DFT results

B3LYP-D4/C-PCM with no outer waters gives [AlBr(H₂O)₅]²⁺(aq) (six-coordinate octahedral, total spin 0) an Al–Br bond length of 2.435 Å, a shortest Al–O_w bond distance of 1.913 Å and a maximum Al–O distance to coordinated water of 1.929 Å.